Calculated properties

crystal, space group, method, interband ε_2 at 0.5 eV, interband ε_2 at 0.75 eV, interband ε_2 at 1 eV, interband ε_2 at 1.25 eV, interband ε_2 at 1.5 eV, interband ε_2 at 2 eV
orthorhombic PtSb₂, Pnnm, r²SCAN, 11, 5.3, 11, 17, 23, 28